* CaSnSiO5 in C2/c: DFT-HSE06 high-frequency dielectric constant 3.10, refraction index 1.76, birefringence Δn 0.045, sub-gap reflectivity R 0.076, electronic part of the polarisability (α_el) 9.65 Å³ per formula unit [measured: refractive index = 1.784 (malayaite, at 589 nm, single value given for biaxial mineral)]
* tetragonal ThAl4C4 in I4/m, #87: DFT-HSE06 high-frequency dielectric constant 10.6, refraction index 3.26, birefringence Δn 0.147, sub-gap reflectivity R 0.281, electronic part of the polarisability (α_el) 20.5 Å³ per formula unit
* triclinic Zn2V3O8 in P1, #1: DFT-HSE06 high-frequency dielectric constant 4.84, refraction index 2.20, birefringence Δn 0.386, sub-gap reflectivity R 0.141, electronic part of the polarisability (α_el) 18.9 Å³ per formula unit
* monoclinic MgHgSe2 in Cm, #8: r²SCAN and r²SCAN+rVV10 high-frequency dielectric constant 6.66, lattice contribution to the static dielectric constant 5.99, refraction index 2.58, birefringence Δn 0.104, sub-gap reflectivity R 0.195, electronic part of the polarisability (α_el) 17.1 Å³ per formula unit
* monoclinic Ge3As2P in C2/m, #12: DFT-HSE06 high-frequency dielectric constant 11.6, refraction index 3.40, birefringence Δn 0.271, sub-gap reflectivity R 0.298, electronic part of the polarisability (α_el) 25.5 Å³ per formula unit
* orthoferrite SmFeO3 in Pnma, #62: r²SCAN+U and HSE06 high-frequency dielectric constant 5.07, lattice contribution to the static dielectric constant 18.8, refraction index 2.25, birefringence Δn 0.036, sub-gap reflectivity R 0.148, electronic part of the polarisability (α_el) 8.03 Å³ per formula unit
* monoclinic strontium hexahydroxozincate in P2_1/c, #14: DFT-r2SCAN high-frequency dielectric constant 2.96, lattice contribution to the static dielectric constant 22.2, refraction index 1.72, birefringence Δn 0.009, sub-gap reflectivity R 0.070, electronic part of the polarisability (α_el) 13.5 Å³ per formula unit
* monoclinic Ag3SiF7 in Cm, #8: DFT-HSE06 high-frequency dielectric constant 2.61, refraction index 1.62, birefringence Δn 0.075, sub-gap reflectivity R 0.056, electronic part of the polarisability (α_el) 11.9 Å³ per formula unit
* σ-nickel pyrophosphate: r²SCAN+U and HSE06 high-frequency dielectric constant 3.13, lattice contribution to the static dielectric constant 4.60, refraction index 1.77, birefringence Δn 0.012, sub-gap reflectivity R 0.077, electronic part of the polarisability (α_el) 11.4 Å³ per formula unit
* hexagonal Bi2Ge3O9 in P6_3/m, #176: DFT-r2SCAN high-frequency dielectric constant 3.73, lattice contribution to the static dielectric constant 7.02, refraction index 1.93, birefringence Δn 0.042, sub-gap reflectivity R 0.101, electronic part of the polarisability (α_el) 23.9 Å³ per formula unit
* tetragonal Ba2CoF6 in I4/mmm, #139: r²SCAN+U and HSE06 high-frequency dielectric constant 2.46, lattice contribution to the static dielectric constant 11.4, refraction index 1.57, birefringence Δn 0.011, sub-gap reflectivity R 0.049, electronic part of the polarisability (α_el) 10.6 Å³ per formula unit
* PbPo in Fm-3m: r²SCAN and r²SCAN+rVV10 high-frequency dielectric constant 35.0, refraction index 5.92, birefringence Δn 0.000, sub-gap reflectivity R 0.505, electronic part of the polarisability (α_el) 15.9 Å³ per formula unit, ω_LO,max 93 1/cm
* X2-Er2SiO5 in C2/c: DFT-r2SCAN high-frequency dielectric constant 3.30, lattice contribution to the static dielectric constant 7.42, refraction index 1.82, birefringence Δn 0.026, sub-gap reflectivity R 0.084, electronic part of the polarisability (α_el) 10.7 Å³ per formula unit [measured: refractive index = 1.807 (at 589 nm, least principal value)]
* tetragonal silver periodate in I4_1/a, #88: DFT-r2SCAN high-frequency dielectric constant 5.07, lattice contribution to the static dielectric constant 5.15, refraction index 2.25, birefringence Δn 0.013, sub-gap reflectivity R 0.148, electronic part of the polarisability (α_el) 11.7 Å³ per formula unit
* C4H14F5N2Sc in Ibam: DFT-HSE06 high-frequency dielectric constant 2.23, refraction index 1.49, birefringence Δn 0.017, sub-gap reflectivity R 0.039, electronic part of the polarisability (α_el) 14.7 Å³ per formula unit
* CuCoOS in P21/m: DFT-HSE06 high-frequency dielectric constant 8.86, refraction index 2.98, birefringence Δn 0.774, sub-gap reflectivity R 0.247, electronic part of the polarisability (α_el) 10.0 Å³ per formula unit